Task: estimate the r2SCAN+U result for Ni2SnO4 [Fd-3m].
Answer: bulk modulus B 185 GPa

Task: estimate the r2SCAN result for SrNiH3 [Pm-3m].
Answer: bulk modulus B 88 GPa

Task: estimate the r2SCAN+rVV10 result for KMgCl3 [Pm-3m].
Answer: bulk modulus B 38 GPa

Q: What does r2SCAN give for K2Mn2Si3O9 [Pc]?
A: The bulk modulus B is 59 GPa.

Task: estimate the r2SCAN result for Ti3NbC [C2/m].
Answer: bulk modulus B 153 GPa

Task: estimate the r2SCAN result for MnPtAl [P63/mmc].
Answer: bulk modulus B 154 GPa

Q: What does r2SCAN give for lanthanum magnesium titanate [P21/c] (spin-restricted)?
A: The bulk modulus B is 158 GPa.

Q: What does r2SCAN give for SrNb4O6 [P4/mmm]?
A: The bulk modulus B is 207 GPa.

Task: estimate the r2SCAN+rVV10 result for SrICl [Pnma].
Answer: bulk modulus B 21 GPa

Q: What does r2SCAN give for rubidium calcium bromide [Pnma]?
A: The bulk modulus B is 17 GPa.

Q: What does r2SCAN give for Y2CuS [Cmcm]?
A: The bulk modulus B is 85 GPa.

Task: estimate the r2SCAN result for W2B3 [Imm2].
Answer: bulk modulus B 342 GPa

Q: What does r2SCAN give for ThMgC [P4/nmm]?
A: The bulk modulus B is 82 GPa.

Task: estimate the r2SCAN result for Mg3(BO3)(OH)2F [Pm].
Answer: bulk modulus B 116 GPa

Q: What does r2SCAN give for Cr2Th3N6 [I4/mmm]?
A: The bulk modulus B is 212 GPa.

Q: What does r2SCAN give for AgAu3In [P21/m]?
A: The bulk modulus B is 116 GPa.